O2 Si1 [#9], +1.6% equibiaxial strain in (010), other strain components zero | DFT-r2SCAN | calculated electronic band gap 6.26 eV; vs observed: unstrained O2 Si1 (phase not stated): band gap = 9.0 eV (300 K)
B2 In1 Lu1 O6 [#148] | TM | calculated minimum direct band gap 4.250 eV
CuZr2As3 [P-4m2] | r2SCAN+SOC | enthalpy of formation -0.82 eV atom⁻¹
Ca1 Pt1 Si2 [#194] | DFT-r2SCAN | N(E) within ~0.2 eV of EF 0.354 states/eV per atom
NiPtF6 [R-3], +0.75% biaxial strain in the (10-10) plane | DFT-HSE06 | magnetization M 0.25 μB/atom; vs observed: unstrained NiPtF6 (LiSbF6 type, R-3): saturation moment per atom = 0.136 μB (4.2 K, magnetization vs 1/H)
ordered Sc₀.₇₅In₀.₂₅N [#123] | HSEsol | calculated minimum direct band gap 1.299 eV
S3 Se3 V1 Zr2 [#156] | LDA+SOC | N(E) within ~0.2 eV of EF 0.342 states/eV per atom | largest single-site spin moment (m_max) 1.136 μB | maximum absolute local orbital moment 0.018 μB
K1 Na1 O2 Zn1 [#15] | DFT-r2SCAN | enthalpy of formation -1.52 eV atom⁻¹